Calculated properties

Sn substituting for In in Ag9ZnIn2 (space group P4/mmm) (1 in 4) was studied in r2SCAN, where its density of states within about 0.4 eV of the Fermi level equals 0.268 states/eV per atom.

Within r²SCAN+SOC, a neutral native Ti interstitial (Ti_{i}) in MoTi7C4 (space group R3m) (24-atom cell) is found to have a density of states within about 0.4 eV of the Fermi level of 0.578 states/eV per atom.

A neutral native Mg interstitial (Mg_{i}) in AuMg3N (space group Pm-3m) (40-atom cell) was studied in vdW-DF2 (remark: doubtful), where its density of states within about 0.4 eV of the Fermi level equals 0.313 states/eV per atom.

CaCuAs (space group P-6m2) was studied in LDA, where its density of states within about 0.4 eV of the Fermi level equals 0.239 states/eV per atom.

Within WC, Cr2Ti3Si3 (space group P63/mcm) (remark: doubtful: the average over energy may be far from the value at the Fermi level itself, and can even change the other way) is found to have a density of states within about 0.4 eV of the Fermi level of 0.798 states/eV per atom.

Within r2SCAN, a neutral Nb vacancy defect (Vac_{Nb}) (site 2 of 5) in MnWNb14 (space group P4/mmm) (32-atom cell) is found to have a density of states within about 0.4 eV of the Fermi level of 1.117 states/eV per atom.

A Zn atom occupying a Pd lattice site (Zn_{Pd}) (4-fold site) in Sn4IrPd3La2 (space group C222) (1 in 9) was studied in GAM, where its density of states within about 0.4 eV of the Fermi level equals 0.671 states/eV per atom.

A Sc atom occupying a W lattice site (Sc_{W}) in ε-W2C (1 in 18) was studied in N12, where its density of states within about 0.4 eV of the Fermi level equals 0.503 states/eV per atom.

A neutral N vacancy in Zr5Ge3N (space group P63/mcm) (36-atom cell) was studied in r²SCAN+SOC, where its density of states within about 0.4 eV of the Fermi level equals 0.450 states/eV per atom.

A Co atom occupying a Rh lattice site (Co_{Rh}) in Cu2Rh (space group P-3m1) (1 in 9) was studied in rev-vdW-DF2, where its density of states within about 0.4 eV of the Fermi level equals 0.775 states/eV per atom, its spin polarisation near the Fermi level equals -12.67 %, its net spin moment of the cell equals 2.522 μB and its largest spin moment on one atom equals 1.522 μB.

Within optB86b-vdW, AgZr2S4 (space group I41/amd) is found to have a density of states within about 0.4 eV of the Fermi level of 0.406 states/eV per atom.

Within MS-PBEl, In2Ni6N (space group P4/mmm) is found to have a density of states within about 0.4 eV of the Fermi level of 0.733 states/eV per atom.

Within HSE06, SnGaAg14 (space group Amm2) is found to have a density of states within about 0.4 eV of the Fermi level of 0.240 states/eV per atom.

A Mg atom occupying an Ir lattice site (Mg_{Ir}) in IrGe4 (space group P3121) (1 in 6) was studied in HISS, where its density of states within about 0.4 eV of the Fermi level equals 0.220 states/eV per atom.

Li substituting for Ti in C54 TiSi2 (space group Fddd) (8.33% Li) was studied in HSE12, where its density of states within about 0.4 eV of the Fermi level equals 0.268 states/eV per atom.

Within BEEF-vdW, Cu substituting for Ni in BaVNiAs2 (space group I-4m2) (1 in 5) is found to have a density of states within about 0.4 eV of the Fermi level of 0.476 states/eV per atom, a spin polarisation near the Fermi level of 50.39 %, a net spin moment of the cell of 5.986 μB and a largest spin moment on one atom of 1.362 μB.